Computed values

Q: What does DFT-r2SCAN give for Cs₃NbF₆ (P1̄)?
A: The depth of the opposite-spin VBM below the overall VBM is 5.65 eV and the energy separation between the spin-up and spin-down conduction band minima is 0.68 eV.

Q: What does r2SCAN+rVV10 give for C5H14Cl2N2O3Pt (P-1)?
A: The average net Bader charge per N atom is -0.58 e, the average net Bader charge per H atom is 0.25 e, the average net Bader charge per Pt atom is 0.67 e, the average net Bader charge per C atom is 0.17 e, the average net Bader charge per O atom is -0.92 e and the average net Bader charge per Cl atom is -0.52 e.

Task: estimate the DFT-r2SCAN result for La₄Pd₃Cu (Pmm2).
Answer: average Bader volume of La 24.2 Å3, average Bader volume of Pd 27.9 Å3 and average Bader volume of Cu 24.2 Å3

Task: estimate the DFT-r2SCAN result for ordered Sr₀.₇₅Ca₀.₂₅O (Pm3̄m).
Answer: ΔE(VB1–VB2) 0.00 eV